DFT results

r2SCAN shifted to the HSE06 gap run on Na3(H2SO4)(HSO4)3 [P1, No. 1] finished: n(0) = 1.52, ε_inf = 2.31, index of refraction n for 589 nm light = 1.53, zero-frequency electronic birefringence Δn(0) = 0.047, birefringence at a wavelength of 589 nm = 0.048, constringence = 88